Within ωB97X-D3(BJ), the transition state of the gas-phase reaction Ru(cyclo[CHCHCHCHN])(EtCp) + Si(OH)4 → Ru(OSi(OH)3)(EtCp) + cyclo[CHCHCHCHNH] (singlet path; second reactant: a molecular model of a silanol, in a model with no Si-H; surface modeled: silica) is found to have a length of the Ru-N bond being cleaved of 2.86 Å, a Mayer bond order (MBO) of the Ru–N bond being broken of 0.05, a length of the H-O bond being cleaved of 1.25 Å, a Mayer bond order (MBO) of the H–O bond being broken of 0.39, a length of the developing ruthenium–oxygen bond of 2.22 Å and a forming-bond Ru-O Mayer BO of 0.31.
Within ωB97X-D3(BJ), gaseous Ru(NMe2)3 (name: tris(dimethylamido)ruthenium) is found to have a Ru(center)–N(ligand) distance of 1.867 Å and a N-Ru-N bond angle of 120 °.
an intermediate of the gas-phase reaction Ru(cyclo[CHCHCHCHN])(EtCp) + Si(NH2)4 → Ru(EtCp)(NH2) + Si(NH2)3(cyclo[NCHCHCHCH]) (singlet, whose only reacting bonds are the old Si-N and the new Ru-N; second reactant: a molecular model of an amino group; surface modeled: silicon nitride) was studied in ωB97X-D3(BJ), where its r(Ru–N) of the scissile bond equals 3.07 Å, its ruthenium-nitrogen bond order from Mayer analysis for the bond that the reaction breaks equals 0.06, its r(Si–N) of the scissile bond equals 1.79 Å, its silicon-nitrogen bond order from Mayer analysis for the bond that the reaction breaks equals 0.96, its ruthenium–nitrogen distance for the bond that the reaction forms equals 2.22 Å and its ruthenium-nitrogen bond order from Mayer analysis for the bond that the reaction forms equals 0.40.
Within ωB97X-D3(BJ), the gas-phase protolysis Ru(C2H5)Cp(CO)2 + N2H4 → Ru(NH2NH)Cp(CO)2 + C2H6 is found to have a Ru-N distance (new bond, first product) of 2.06 Å, a Mayer bond order of the new Ru-N bond in the first product of 0.96, a partial atomic charge (Hirshfeld) on Ru in product 1 of 0.36 e, a H-C distance (new bond, second product) of 1.10 Å and a Mayer's bond order for the new hydrogen-carbon bond in the second-listed product of 0.98.
Within ωB97X-D3(BJ), the reactant complex of the gas-phase reaction Ru(cymene) + Si(OH)(NH2)3 → RuH(OSi(NH2)3)(cymene) (triplet; second reactant: a molecular model of a silanol on nitride; surface modeled: silicon nitride; cymene: p-cymene) is found to have a length of the extra ruthenium-nitrogen bond connecting the two reaction partners of 2.24 Å, a Ru-N Mayer bond order (extra bond between the reactants) of 0.37, a net charge of the first reactant fragment from Hirshfeld population analysis of -0.07 e and an excess of spin-up over spin-down electrons on the first reactant's atoms of 1.91.
Within ωB97X-D3(BJ), the gas-phase ligand exchange Ru(Me-amd)2(CO)2 + SiH2Cl2 → Ru(Me-amd)Cl(CO)2 + SiH2ClN(C(CH3)(NCH3))(CH3) (Me-amd: N,N'-dimethylacetamidinate) is found to have a bond length r(Ru–N) (reactant 1, reacting bond) of 2.09 Å, a MBO of the reacting Ru–N bond in reactant 1 of 1.02, a Hirshfeld charge of Ru in the first reactant of 0.42 e, a r(Si-Cl) for the reacting bond of reactant 2 of 2.04 Å, a MBO of the reacting Si–Cl bond in reactant 2 of 1.18 and a q_Hirshfeld(Si) in reactant 2 of 0.35 e.
an intermediate of the gas-phase ligand exchange Ru(Me-amd)2(CO)2 + BH3 → RuH(Me-amd)(CO)2 + BH2N(C(CH3)(NCH3))(CH3) (singlet, with both the old and the new bonds; Me-amd: N,N'-dimethylacetamidinate) was studied in ωB97X-D3(BJ), where its r(Ru–N) of the scissile bond equals 2.10 Å, its ruthenium-nitrogen bond order from Mayer analysis for the bond that the reaction breaks equals 0.45, its r(B–H) of the scissile bond equals 1.30 Å, its boron-hydrogen bond order from Mayer analysis for the bond that the reaction breaks equals 0.55, its ruthenium–hydrogen distance for the bond that the reaction forms equals 1.71 Å and its ruthenium-hydrogen bond order from Mayer analysis for the bond that the reaction forms equals 0.41.
Within ωB97X-D3(BJ), gaseous Ru(Me-amd)(CO)2 (name: dicarbonyl(N,N'-dimethylacetamidinato)ruthenium) is found to have a Ru(center)–N(ligand) distance of 2.110 Å, a Ru(center)–C(ligand) distance of 1.878 Å, a C-Ru-C bond angle of 91 °, a θ_min(C–Ru–N) of 103 °, a max. bond angle C-Ru-N of 166 ° and a N-Ru-N bond angle of 62 °.
Within ωB97X-D3(BJ), the transition state of the gas-phase ligand exchange Ru(Me-amd)2(CO)2 + BH3 → RuH(Me-amd)(CO)2 + BH2N(C(CH3)(NCH3))(CH3) (singlet path, step 2 of 2; Me-amd: N,N'-dimethylacetamidinate) is found to have a r(Ru–N) of the scissile bond of 2.23 Å, a ruthenium-nitrogen bond order from Mayer analysis for the bond that the reaction breaks of 0.20, a r(B–H) of the scissile bond of 2.38 Å, a boron-hydrogen bond order from Mayer analysis for the bond that the reaction breaks of 0.07, a ruthenium–hydrogen distance for the bond that the reaction forms of 1.61 Å and a ruthenium-hydrogen bond order from Mayer analysis for the bond that the reaction forms of 0.84.
the gas-phase reaction Ru(cyclo[CHCHCHCHN])(EtCp) + C6H5OH → Ru(OC6H5)(EtCp) + cyclo[CHCHCHCHNH] (second reactant: a molecular model of a phenolic hydroxyl; surface modeled: an oxidised carbon mask, or a resist) was studied in ωB97X-D3(BJ), where its bond length r(Ru–N) (reactant 1, reacting bond) equals 2.18 Å, its MBO of the reacting Ru–N bond in reactant 1 equals 0.42, its Hirshfeld charge of Ru in the first reactant equals 0.31 e, its r(H-O) for the reacting bond of reactant 2 equals 0.96 Å and its MBO of the reacting H–O bond in reactant 2 equals 0.96.